When Tl2SnCl6 (Fm-3m) is calculated with DD-RSH-CAM with spin-orbit coupling, the computed minimum direct energy gap less the fundamental gap with the dielectric-dependent range-separated hybrid DD-RSH-CAM is 0.50 eV.
When cubic GaAs is calculated with DD-RSH-CAM with spin-orbit coupling, the computed minimum direct energy gap less the fundamental gap with the dielectric-dependent range-separated hybrid DD-RSH-CAM is 0.00 eV.
We ran DD-RSH-CAM with spin-orbit coupling on SrBeSiO4 (I-4) and found that its computed minimum direct energy gap less the fundamental gap with the dielectric-dependent range-separated hybrid DD-RSH-CAM is 0.00 eV.
We ran DD-RSH-CAM with spin-orbit coupling on PbLaO2Cl (Cmcm) and found that its computed minimum direct energy gap less the fundamental gap with the dielectric-dependent range-separated hybrid DD-RSH-CAM is 0.49 eV.
When SbAs (P63mc) is calculated with DD-RSH-CAM with spin-orbit coupling, the computed minimum direct energy gap less the fundamental gap with the dielectric-dependent range-separated hybrid DD-RSH-CAM is 0.59 eV.
When NaAgTe (Pnma) is calculated with DD-RSH-CAM with spin-orbit coupling, the computed minimum direct energy gap less the fundamental gap with the dielectric-dependent range-separated hybrid DD-RSH-CAM is 0.00 eV.
We ran DD-RSH-CAM with spin-orbit coupling on TlF (P4/nmm) and found that its computed minimum direct energy gap less the fundamental gap with the dielectric-dependent range-separated hybrid DD-RSH-CAM is 0.31 eV.
We ran DD-RSH-CAM with spin-orbit coupling on Cs2NaGaSb2 (Ibam) and found that its computed minimum direct energy gap less the fundamental gap with the dielectric-dependent range-separated hybrid DD-RSH-CAM is 0.07 eV.
When TlInCl2 (R-3m) is calculated with DD-RSH-CAM with spin-orbit coupling, the computed minimum direct energy gap less the fundamental gap with the dielectric-dependent range-separated hybrid DD-RSH-CAM is 0.02 eV.
We ran DD-RSH-CAM with spin-orbit coupling on Mg2Ga2Se2S3 (P-3m1) and found that its computed minimum direct energy gap less the fundamental gap with the dielectric-dependent range-separated hybrid DD-RSH-CAM is 0.00 eV.
When Si6B2As4O21 (P3) is calculated with DD-RSH-CAM with spin-orbit coupling, the computed minimum direct energy gap less the fundamental gap with the dielectric-dependent range-separated hybrid DD-RSH-CAM is 0.08 eV.
When Ga2SnBr4 (C2/m) is calculated with DD-RSH-CAM with spin-orbit coupling, the computed minimum direct energy gap less the fundamental gap with the dielectric-dependent range-separated hybrid DD-RSH-CAM is 0.21 eV.
When cubic Na3SbS4 is calculated with DD-RSH-CAM with spin-orbit coupling, the computed minimum direct energy gap less the fundamental gap with the dielectric-dependent range-separated hybrid DD-RSH-CAM is 0.14 eV.
When Ca2GaSeBr5 (P3m1) is calculated with DD-RSH-CAM with spin-orbit coupling, the computed minimum direct energy gap less the fundamental gap with the dielectric-dependent range-separated hybrid DD-RSH-CAM is 0.00 eV.
When Ag4SeS (Amm2) is calculated with DD-RSH-CAM with spin-orbit coupling, the computed minimum direct energy gap less the fundamental gap with the dielectric-dependent range-separated hybrid DD-RSH-CAM is 0.00 eV.
We ran DD-RSH-CAM with spin-orbit coupling on Cs2TlBiCl6 (Fm-3m) and found that its computed minimum direct energy gap less the fundamental gap with the dielectric-dependent range-separated hybrid DD-RSH-CAM is 0.00 eV.
We ran DD-RSH-CAM with spin-orbit coupling on MgAl2Se2S2 (R-3m) and found that its computed minimum direct energy gap less the fundamental gap with the dielectric-dependent range-separated hybrid DD-RSH-CAM is 0.05 eV.
We ran DD-RSH-CAM with spin-orbit coupling on CaMgCdN2 (P3m1) and found that its computed minimum direct energy gap less the fundamental gap with the dielectric-dependent range-separated hybrid DD-RSH-CAM is 0.00 eV.
We ran DD-RSH-CAM with spin-orbit coupling on RbAgSe (Cmcm) and found that its computed minimum direct energy gap less the fundamental gap with the dielectric-dependent range-separated hybrid DD-RSH-CAM is 0.50 eV.
When NaI3Br3 (P1) is calculated with DD-RSH-CAM with spin-orbit coupling, the computed minimum direct energy gap less the fundamental gap with the dielectric-dependent range-separated hybrid DD-RSH-CAM is 0.02 eV.
We ran DD-RSH-CAM with spin-orbit coupling on Cs2B4O7 (Fdd2) and found that its computed minimum direct energy gap less the fundamental gap with the dielectric-dependent range-separated hybrid DD-RSH-CAM is 0.00 eV.
When Sr3SnS4 (R3m) is calculated with DD-RSH-CAM with spin-orbit coupling, the computed minimum direct energy gap less the fundamental gap with the dielectric-dependent range-separated hybrid DD-RSH-CAM is 0.02 eV.
When CsRbBr5Cl (Pmn21) is calculated with DD-RSH-CAM with spin-orbit coupling, the computed minimum direct energy gap less the fundamental gap with the dielectric-dependent range-separated hybrid DD-RSH-CAM is 0.08 eV.
When BaCN2 (R-3m) is calculated with DD-RSH-CAM with spin-orbit coupling, the computed minimum direct energy gap less the fundamental gap with the dielectric-dependent range-separated hybrid DD-RSH-CAM is 1.15 eV.
When MgGeN2 (I-42d) is calculated with DD-RSH-CAM with spin-orbit coupling, the computed minimum direct energy gap less the fundamental gap with the dielectric-dependent range-separated hybrid DD-RSH-CAM is 0.00 eV.
When SiAsCl2 (C2/m) is calculated with DD-RSH-CAM with spin-orbit coupling, the computed minimum direct energy gap less the fundamental gap with the dielectric-dependent range-separated hybrid DD-RSH-CAM is 0.14 eV.
We ran DD-RSH-CAM with spin-orbit coupling on tetragonal Na2ZnSnS4 and found that its computed minimum direct energy gap less the fundamental gap with the dielectric-dependent range-separated hybrid DD-RSH-CAM is 0.00 eV.
We ran DD-RSH-CAM with spin-orbit coupling on wurtzite ZnO (P63mc) and found that its computed minimum direct energy gap less the fundamental gap with the dielectric-dependent range-separated hybrid DD-RSH-CAM is 0.00 eV.
When TlSmSe2 (R-3m) is calculated with DD-RSH-CAM (remark: 4f levels left out), the computed minimum direct energy gap less the fundamental gap with the dielectric-dependent range-separated hybrid DD-RSH-CAM is 0.83 eV.
When ordered W0.5Mo0.5Se2 (P-6m2) is calculated with DD-RSH-CAM with spin-orbit coupling, the computed minimum direct energy gap less the fundamental gap with the dielectric-dependent range-separated hybrid DD-RSH-CAM is 0.00 eV.
We ran DD-RSH-CAM with spin-orbit coupling on KLiTe (P-6m2) and found that its computed minimum direct energy gap less the fundamental gap with the dielectric-dependent range-separated hybrid DD-RSH-CAM is 0.14 eV.
We ran DD-RSH-CAM with spin-orbit coupling on In4As2Se3 (Imm2) and found that its computed minimum direct energy gap less the fundamental gap with the dielectric-dependent range-separated hybrid DD-RSH-CAM is 0.00 eV.